1. Ti3Te (No. 1), selenium dopant on a tellurium site (Se_Te), 1 out of 8: r2SCAN+SOC density of states within about 0.4 eV of the Fermi level 0.805 states/eV per atom
2. Ca3Al2P4 (No. 15), lead dopant on an aluminum site (Pb_Al), 1 out of 8: N12 (remark: doubtful: it includes the strain energy of another functional's geometry) substitution energy 3.00 eV
3. In7P3As4 (R3m), neutral P vacancy (site 1 of 3), 42-atom cell: r2SCAN+D3(BJ) computed gap between filled and empty levels 0.000 eV
4. LaYIrGa, (010)-oriented film, ≈10-Å-thick layer with the outermost Ga substituted by In, indices in the ordered crystal's lattice basis: vdW-DF-C09 work function 2.53 eV
5. Hf2CrB6 (P-31m), Zr substituting for Hf, 1 in 6: r²SCAN density of states within about 0.4 eV of the Fermi level 0.205 states/eV per atom, spin polarisation near the Fermi level 57.38 %, net spin moment of the cell 6.696 μB, largest spin moment on one atom 2.413 μB
6. (11-20)-oriented Cr2SbTe6 surface (No. 162), 3.5 Å thick film: LDA+SOC (remark: not the ground state) density of states within about 0.2 eV of the Fermi level 0.448 states/eV per atom, largest spin moment on one atom 3.402 μB, largest orbital moment on one atom, in size 0.027 μB
7. Nb2Pt3 (No. 71): GGA-PBEsol density of states within about 0.2 eV of the Fermi level 0.581 states/eV per atom, shear modulus (Hill average) 116.4 GPa, Young's modulus (Hill average) 304.0 GPa, Poisson's ratio (Hill average) 0.305, longitudinal speed of sound in a polycrystal 5.055 km/s, transverse speed of sound in a polycrystal 2.675 km/s
8. (0001)-oriented Fe3Pt surface (No. 194), 10.6 Å thick film: GGA-PBEsol density of states within about 0.2 eV of the Fermi level 1.207 states/eV per atom, spin polarisation near the Fermi level -41.57 %, largest spin moment on one atom 2.832 μB